Computed values

We ran HSE06 on a near-interface C vacancy at nitrided SiO2 on the polar faces of 4H-SiC (6.4 Å into the 4H-SiC from interface 1, the Si face, (0001), of 4H-SiC against nitrided SiO2, at a site bonded to 4 Si) (remark: one site in one model) and found that its M_tot (spin) for charge state -1 is 1 Bohr magnetons, its minimum Si–Si distance across the vacancy (q = -1) is 2.50 Å and its largest Hirshfeld atomic magnetic moment, on Si, in charge state -1 is 0.20 Bohr magnetons.